Simulation summary

Ru(0001) with a quarter monolayer of atomic oxygen adsorbed at hcp hollows in a (2×2) arrangement, surface Ru atom (bonded to H and 9 Ru, and to S of the adsorbate; 1.2 Å below the adsorbate-free surface's top heavy atom) beside the adsorbed product of the step H2S → SH* + H* (H2S dissociates at a bond to H), coverage 0.99 per nm² by r2SCAN on r2SCAN+rVV10 geometries (remark: the product may have lower forms) -> ground-state Bader charge of Ru 0.09 e, Bader charge on Ru in the core-hole state, including the charge of the hole -0.21 e